DFT results

orthorhombic TaNb₅As₂P₄ in Imm2 by SevenNet-0 (machine-learned potential) => formation energy -0.83 eV per atom
GeSiO4 in P21, +1% biaxial strain in the (001) plane by LDA => lattice constant a 4.942 Å, lattice constant b 4.969 Å, lattice constant c 6.879 Å, density 3.238 g/cm³, mean distance to the nearest neighbour 1.658 Å, shortest distance from O to its first shell of neighbours 1.612 Å
tetragonal Ga₂AlP₃ in I4̄m2, under biaxial strain of -1.6% in the (001) plane by GW (G0W0 from PBEsol) => computed band gap 2.15 eV
PbZnTe2, sheet, +0.5% biaxial strain in its plane by PBE => ionization potential 5.47 eV
trigonal HfSnS₄ in P3̄m1 by LDA (remark: doubtful: it includes the strain energy of another functional's geometry) => formation energy -1.10 eV per atom
hexagonal Hf₃Sn₃N₈ in P6̄ by HSE06 => computed band gap 2.25 eV
monoclinic Sn₄S₅Se₃ in Cm by LDA => formation energy -0.42 eV per atom
B2Al3As4Sb in Cm by PET-OMat-S+D3(BJ) (machine-learned potential) => shear modulus (Hill average) 35.20 GPa, Young's modulus (Hill average) 92.01 GPa, Poisson's ratio (Hill average) 0.307, Vickers hardness (empirical estimate) 5.315 GPa, longitudinal speed of sound in a polycrystal 5.396 km/s, transverse speed of sound in a polycrystal 2.847 km/s